Computed values

HSE06 predicts that Ba₄NBr₄F (space group I222, No. 23) has a computed direct band gap of 2.71 eV.
r²SCAN+U predicts that Cs5Co2O6(O2) (space group C2/m) has a computed direct band gap of 0.78 eV.
HSE06 gives K₂AgBi (space group Cmcm, No. 63) a computed direct band gap of 1.48 eV, a crystal density of 4.48 g/cm3 and an E_compound − E_competing phases of -27 meV/atom.
HSE06 gives CsRb₄F₅ (space group R3̄m, No. 166) a computed direct band gap of 7.88 eV.